At the LDA level, a Pb$_{\mathrm{Bi}}$ center in SrBi$_2$O$_4$ (strontium bismuth oxide) in R$\bar{3}$m, rhombohedral (1/8 substitution) (remark: doubtful: it includes the strain energy of another functional's geometry) shows a substitution energy of 1.24 eV.

At the MS-PBEl level, a Ta$_{\mathrm{Hf}}$ center in AlB2-type hafnium diboride (1/8 substitution) (remark: doubtful: it includes the strain energy of another functional's geometry) shows a substitution energy of 1.11 eV.